Computed values

FeTiSbO6 in P42nm by r²SCAN+U → magnetization M 0.00 μB per atom